Calculated properties

Task: estimate the harmonic transition-state theory on RPBE//rev-vdW-DF2 result for the elementary step CH3CH2I* → C2H5* + I* on Ir(111) precovered with 1.9 cyclopentadienyl groups per nm² (periodic surface cell of 1.61 square nanometres) (remark: the layer has a lower arrangement that the search missed; further bonds break past the saddle; the reactant is unbound in this method, so this means little).
Answer: log10 of the forward rate coefficient in s⁻¹ at 200 °C 9.0, log10 of the forward rate coefficient in s⁻¹ at 300 °C 9.7 and log10 of the forward rate coefficient in s⁻¹ at 400 °C 10.2